Calculated properties

Formula  Space group  Theory  Resistivity at 300 K [μΩ cm]
Ca2LaNi  P4mm, no. 99  r2SCAN meta-GGA  42.6
MoPtNi2  I-4m2, no. 119  DFT (PBEsol)  23.8